DFT results

ferroelectric LiNbO3 [R3c], Cu on Nb's site by DD-RSH-CAM => nearest-neighbour Cu–O distance, charge state 0 1.95 Å, off-center distance of the Cu dopant, charge state 0 0.52 Å, nearest-neighbour Cu–O distance, charge state -3 1.98 Å, off-center distance of the Cu dopant, charge state -3 0.07 Å, nearest-neighbour Cu–O distance, charge state -4 2.07 Å, off-center distance of the Cu dopant, charge state -4 0.17 Å
B-diniobium pentoxide, Cu_Nb by HSE (remark: this charge state isn't settled) => nearest-neighbour Cu–O distance, charge state +4 1.91 Å, off-center distance of the Cu dopant, charge state +4 0.40 Å
ordered Mg0.5Zn0.5O [No. 26], Cu_Zn, an ordered alloy by DD-RSH-CAM (remark: this charge state isn't settled) => nearest-neighbour Cu–O distance, charge state +3 1.81 Å, off-center distance of the Cu dopant, charge state +3 0.86 Å, nearest-neighbour Cu–O distance, charge state +1 1.85 Å, off-center distance of the Cu dopant, charge state +1 0.05 Å, nearest-neighbour Cu–O distance, charge state 0 1.93 Å, off-center distance of the Cu dopant, charge state 0 0.04 Å